Computed values

Crystal & Symmetry & System & Functional & Remark & Fermi contact term for ³⁵Cl [MHz] & A_aniso(³⁵Cl) (A∥ = A_iso + 2A_aniso) [MHz] \\
\hline
monoclinic ZrO2 & P21/c & chlorine–calcium defect pair (Cl(O)–Ca(Zr)), charge 0, spin 1/2, on the O site with 3 Zr at a mean 2.09 Å, about C1 symmetry, nucleus: Cl with 3 O at 2.43 to 2.68 Å, 3 Zr at 2.48 to 2.87 Å and 1 Ca at 2.59 Å, part of the defect, 2.43 Å from the atom with the most spin & DD-PBE0 on HSE06 geometries & this charge is never the stable one; the isotropic part lacks core polarization & 54.8 & 28.0 \\